First-principles data

AM05 gives Ni4AgCuSn2 (R-3m) (+2.25% uniaxial strain along [0001], other dimensions held) a density of states N(E) averaged over approximately EF ± 0.2 eV of 0.534 states/eV per atom.

SevenNet-l3i5 (machine-learned potential) gives ordered Ta0.5Nb0.5P (Pc) (biaxially strained by -3% in the (001) plane) an energy difference ΔE with respect to the unstrained lattice of 33.54 meV atom⁻¹ and a ⟨σ∥⟩ (tension positive) of -11.07 GPa.